Compound; System; Method; Remark; Result
transition state for the gas-phase protolysis reaction Al(CH₃)₃ + HCl → Al(CH₃)₂Cl + CH₄; via the spin-singlet route; ωB97X-D3(BJ); -; "bond-forming H···C distance 1.68 Å; forming-bond H-C Mayer BO 0.18"
transition state of the gas-phase protolysis Ir(MeCp)(chd) + HI → Ir(chd)I + MeCpH; "singlet path; MeCpH: 1-methylcyclopentadiene, chd: 1,3-cyclohexadiene"; ωB97X-D3(BJ); -; "bond-forming H···C distance 1.16 Å; forming-bond H-C Mayer BO 0.76"
product complex of the gas-phase protolysis Ru(EtCp)(dmpd) + N2H4 → Ru(NH2NH)(dmpd) + EtCpH; "singlet; EtCpH: 1-ethylcyclopentadiene, dmpd: 2,4-dimethylpentadienyl"; ωB97X-D3(BJ); -; "H–C distance (bond formed in the reaction) 1.10 Å; H-C MBO (bond formed on reaction) 0.89"
transition state of the gas-phase reaction HfCpCl3 + Si(OH)2(OSiH3)2 → Hf(OSi(OH)(OSiH3)2)Cl3 + CpH; "singlet path; second reactant: a molecular model of a geminal silanol; surface modeled: silica"; ωB97X-D3(BJ); another of the model's groups binds in the highest saddle, which may lie too low; "bond-forming H···C distance 1.43 Å; forming-bond H-C Mayer BO 0.45"